First-principles data

Ga1 In1 N2 (I-42d, tetragonal) / PET-OMAD-S (machine-learned potential) / volume: 13 Å³/atom